First-principles data

* Ca2HfS4 [Pbam]: HSE06 calculated least direct gap 2.35 eV, calculated band gap with spin-orbit coupling 2.34 eV, calculated least direct gap with spin-orbit coupling 2.34 eV
* SrSn2S3 [No. 14]: HSE06 calculated least direct gap 1.57 eV, calculated band gap with spin-orbit coupling 1.41 eV, calculated least direct gap with spin-orbit coupling 1.52 eV
* K2CeInBr8 [P2/m]: HSE06 calculated least direct gap 3.43 eV
* RbLi3Np2S6 [No. 12]: HSE06 calculated least direct gap 2.17 eV